DFT results

Compound & Symmetry & Method & E$_{form}$ [eV per atom] \\
\hline
Sr$_{6}$RhAg & No. 163 & r2SCAN & -0.17 \\
NbPt$_{4}$Zn$_{3}$ & No. 123 & r2SCAN & -0.66 \\
PdSnTe3 & P21/m & r2SCAN+rVV10 & -0.25 \\
SrAu$_{2}$SiTe$_{4}$ & No. 23 & r2SCAN+rVV10 & -0.51 \\
C10H11N3O & Cc & r2SCAN+rVV10 & -0.06 \\
BaAu$_{6}$Ga & No. 166 & r2SCAN & -0.39 \\
ordered Y$_{2}$ZnGa$_{0.5}$Al$_{0.5}$ & No. 166 & r2SCAN & -0.49 \\
Nb$_{14}$MoSn & No. 123 & r2SCAN & -0.04 \\
VNi$_{5}$Cu$_{2}$ & No. 139 & r2SCAN & -0.09 \\
ZrCrSi & No. 139 & r2SCAN & -0.64 \\
TiMo$_{5}$Ga$_{2}$ & No. 115 & r2SCAN & -0.24 \\
Ta$_{2}$VF$_{12}$ & No. 2 & r2SCAN+U+rVV10 & -3.41 \\
TiAu$_{3}$Zn$_{2}$ & No. 123 & r2SCAN & -0.33 \\
RbAu$_{3}$Ga$_{2}$ & No. 62 & r2SCAN & -0.36 \\
C$_{8}$H$_{5}$FO$_{4}$ & No. 11 & r2SCAN+rVV10 & -0.60 \\
Pb$_{2}$MnPuO$_{6}$ & No. 12 & r2SCAN+U & -2.08 \\
PmAlH$_{6}$ & No. 166 & r2SCAN & -0.38 \\
ordered Sr$_{0.5}$Ca$_{0.5}$IBr & No. 12 & r2SCAN+rVV10 & -2.10 \\
PdGaO$_{2}$ & No. 166 & r2SCAN & -1.43 \\
CsPaWO$_{6}$ & No. 74 & r2SCAN & -2.93 \\
Cs$_{2}$NpS$_{2}$Cl$_{2}$ & No. 139 & r2SCAN+rVV10 & -2.08 \\
NpSi2 & I41/amd & r2SCAN & -0.55 \\
La$_{5}$Cu$_{2}$Sb & No. 140 & r2SCAN & -0.45 \\
Cs2BaHgSb2 & Pmc21 & r2SCAN+rVV10 & -0.75 \\
K$_{3}$SmNb$_{2}$O$_{8}$ & No. 164 & r2SCAN & -2.81 \\
Sr$_{3}$Cu$_{4}$Al$_{2}$ & No. 12 & r2SCAN & -0.20 \\
YbPa$_{3}$O$_{8}$ & No. 221 & r2SCAN & -3.92 \\
SrNiAsH & No. 129 & r2SCAN & -0.74 \\
Fe9Rh7 & Pm-3m & r2SCAN & -0.23 \\
Ta$_{3}$Nb$_{2}$Au$_{2}$ & No. 2 & r2SCAN & -0.04 \\
BaHg$_{6}$ & No. 62 & r2SCAN & -0.34 \\
PbYF5 & C2/c & r2SCAN & -3.66 \\